First-principles data

compound & space group & theory & result \\
\hline
Ti2SnO6 & P-31m & DFT (LDA) & CBM effective mass 0.76 m0 \\
Co$_6$Hf$_2$ZrSi$_6$ & Fmmm & HSE12s & density of electronic states g(E) within roughly 0.4 eV on either side of the Fermi level 0.280 states/eV per atom \\